First-principles data

When rhombohedral NaLiTaNbO6 (R3, no. 146) is calculated with HSE06@PBE, the computed Eg is 6.2 eV.

We ran Tersoff (force field) on trigonal ordered Ge0.875Si0.125 (P3m1, no. 156) (+1% biaxial strain in the (0001) plane) and found that its lowest zone-center optical phonon frequency (negative if imaginary) is 73.21 cm-1.

When tetragonal PtIn2 (I4/mcm, no. 140) is calculated with PBE, the bulk elastic modulus is 90 GPa.

We ran MACE-MPA-0 (machine-learned potential) on Pd3Ni5Si8 (Pm) (+3% biaxial strain in the (010) plane) and found that its average volume per atom is 13 Å3/atom.